r2SCAN+U, averaged at 300 K predicts that Tl2CoMnO6 [P21/c] has a mean hole mass of 1.22 mₑ.

r2SCAN+rVV10, without spin-orbit coupling, averaged at 300 K, over all directions gives rhombohedral LiRu6Sb3SnTi4 [R3m, No. 160] a mean hole mass of 0.66 mₑ.

r2SCAN+rVV10, averaged at 300 K gives trigonal Ca2PbS3 [P-3m1, No. 164] a mean hole mass of 0.72 mₑ.

r2SCAN+rVV10, averaged at 300 K predicts that monoclinic BiHfO4SSb [P2_1/c, No. 14] has a mean hole mass of 1.08 mₑ.

r2SCAN+rVV10, without spin-orbit coupling, averaged at 300 K, over all directions predicts that ZrSnSi2Se6 [P-31c] has a mean hole mass of 0.93 mₑ.

r2SCAN+rVV10, without spin-orbit coupling, averaged at 300 K, over all directions predicts that rhombohedral Ni2S6Zr3 [R3, No. 146] has a mean hole mass of 0.37 mₑ.

r2SCAN, averaged at 300 K, over all directions gives fluorite-type BaBr2 a mean hole mass of 1.06 mₑ.

r2SCAN+D4, without spin-orbit coupling, averaged at 300 K, over all directions gives orthorhombic S5Sb4Te [Pmn2_1, No. 31] a mean hole mass of 0.84 mₑ.

r2SCAN+rVV10, averaged at 300 K gives CdZnInOF5 [P21/c] a mean hole mass of 2.51 mₑ.

r2SCAN, averaged at 300 K, over all directions predicts that Zr3GeO8 [I-42m] has a mean hole mass of 2.64 mₑ.

r2SCAN+rVV10, averaged at 300 K predicts that BeGa2S4 [I-4] has a mean hole mass of 0.80 mₑ.

r2SCAN+U, averaged at 300 K predicts that monoclinic CoLa2MnO6 [P2_1/c, No. 14] has a mean hole mass of 1.05 mₑ.